{"compound": "Au3Ag2In2", "space_group": "C2/m", "system": "(1 0 0) slab, 9.2 Å slab", "method": "PET-MAD-S 1.6 (machine-learned potential)", "remark": "doubtful: the cells may differ in a second way, such as a distortion that only some of them made, so their differences needn't come from the stated change", "specific surface energy [J/m²]": 0.81}
{"compound": "ZrNb2P", "space_group": "Cmcm", "system": "Hf substituting for Nb, 1 in 12", "method": "r2SCAN+SOC", "DOS within ~0.4 eV of E_F [states/eV per atom]": 0.521}
{"compound": "GaMoO4F", "space_group": "P4/nmm", "system": "(001) surface, 8.0 Å film", "method": "GGA-PBEsol", "theoretical band-gap energy [eV]": 3.06}
{"compound": "Ca3SiO", "space_group": "Imma", "system": "P_O center, 1 in every 6 substituted", "method": "vdW-DF", "remark": "doubtful: it includes the strain energy of another functional's geometry", "ΔE_sub [eV]": 5.92}
{"compound": "double perovskite Ba2MgTeO6", "system": "Ta_Te center, 1 in every 4 substituted", "method": "r²SCAN", "theoretical largest E_g near the Fermi energy [eV]": 3.352, "theoretical E_LUMO − E_HOMO [eV]": 0.000}
{"compound": "CsLiPbSe2", "space_group": "C2/m", "system": "(0 0 1) slab, 9.8 Å slab", "method": "HSE06", "specific surface energy [J/m²]": 0.11}
{"compound": "BaAlGa3O7", "space_group": "P63", "method": "r²SCAN", "Voigt–Reuss–Hill shear modulus [GPa]": 76.80, "modulus of elasticity (Hill average) [GPa]": 197.4, "energy relative to the composition-weighted average of BaGa4O7 and BaAl4O7 in their P63/m forms [meV atom⁻¹]": -5.815, "Voigt-Reuss-Hill Poisson ratio ν_VRH": 0.285, "longitudinal sound velocity v_l (polycrystalline) [km s⁻¹]": 6.879, "S-wave velocity of the polycrystalline material [km s⁻¹]": 3.770}
{"compound": "Zr4NiP", "space_group": "P4/mcc", "system": "(1 0 1) slab, 4.1 Å slab", "method": "HSE06", "remark": "doubtful: it includes the strain energy of another functional's geometry", "specific surface energy [J/m²]": 1.76}